Computed values

compound	space group	method	remark	energy of formation [eV/atom]
La3As2O	Immm	r²SCAN	-	-2.10
Mg3Hf3Cu3ZnIn2	Imm2	AM05	doubtful: it includes the strain energy of another functional's geometry	-0.07
Mn6AlGaN2	Fm-3m	optB88-vdW	-	-0.42
Sc2SeP	R3m	r²SCAN	-	-1.80
Rb2NaHgF6	Fm-3m	optPBE-vdW	-	-2.31
LaPdMgGa2	F222	r2SCAN+SOC	-	-0.66
LuVSe4	I41/a	HSE06	-	-0.98
Pd5AuCu2	I4/mmm	r2SCAN+SOC	-	-0.08
NbPdGe	P63/mmc	PBEsol	-	-0.43
CdTi2C	R3m	rMS-RPBEl	-	-0.58
LaSn2	P-3m1	LDA	-	-0.59
CaCdAg4	F-43m	rSCAN	-	-0.20
HfTaPt4	Pmmm	PET-OMat-S (machine-learned potential)	-	-0.92
D022 TaNi3	I4/mmm	RPA@r2SCAN	-	-0.33
Ti2TaMo3	P2/m	LDA	-	-0.10
La2Fe2Si2C	C2/m	r2SCAN+rVV10	-	-0.52